compound & symmetry & system & theory & result \\
\hline
RbCu$_{3}$Te$_{2}$ & P$\bar{3}$m1 & (10$\bar{1}$2) surface plane & r²SCAN & surface energy 0.24 J/m² \\
Ta$_{2}$Co$_{2}$GaSb & I$\bar{4}$2d & - & r²SCAN+rVV10 & volumetric mass density 11.51 g/cm^3; energy above the convex hull of competing phases 3 meV/atom; cohesive energy E$_{c}$ 5.76 eV per atom \\
CuCo$_{7}$As$_{16}$O$_{48}$ & C2/m & - & r²SCAN+U & heat of formation -1.42 eV per atom \\
Cd2In2Se5 & C2 & - & r²SCAN+rVV10 & bulk elastic modulus 34 GPa \\
Cu$_{15}$In$_{8}$Al$_{8}$RhS$_{32}$ & P2 & - & r²SCANh & magnetic moment 0.03 μB/atom \\
Mg$_{11}$Ga$_{18}$S$_{36}$ & P1 & - & derived from HSE06, and from the study of self-trapping (r²SCAN, with the carrier's self-interaction removed), with any spin-orbit correction & theoretical E$_{g}$ (incl. any SOC shift) − STH level depth 1.43 eV \\
Na2SrGeSb2(PO4)6 & C2/m & - & r²SCAN & volume 12.6 Å³/atom \\
Sc$_{3}$AsSe$_{3}$ & I4$_{1}$32 & - & HSE & theoretical minimum direct energy gap 0.60 eV; theoretical E$_{g}$^SOC 0.45 eV \\
TiReB$_{3}$ & Cmcm & - & GGA-PBEsol & volume 8.9 Å³/atom \\
Cu$_{3}$Sc$_{2}$AlO$_{6}$ & P6$_{3}$/mcm & - & r²SCAN & ε$_{∞}$ (r2SCAN) 5.51 \\
Zn$_{3}$WO$_{6}$ & Pa$\bar{3}$ & - & HSE & theoretical minimum direct energy gap 4.16 eV; theoretical E$_{g}$^SOC 4.06 eV \\
LiAl$_{7}$As$_{6}$S$_{2}$ & Pbam & - & r²SCAN+rVV10 & bulk elastic modulus 66 GPa \\
La$_{2}$NS & R$\bar{3}$m & (01$\bar{1}$5) surface plane & r²SCAN & WF 1.91 eV \\
BaSc$_{2}$ZrS$_{6}$ & C2/m & - & DD-r²SCANH with spin-orbit coupling & theoretical energy band gap 2.77 eV \\
Ca$_{2}$BiVO$_{6}$ & Cmc2$_{1}$ & - & HSE & volume 14.9 Å³/atom \\
LiNbPd$_{16}$Zn$_{8}$Al$_{6}$ & Fm$\bar{3}$m & - & r²SCAN & magnetic moment 0.00 μB/atom \\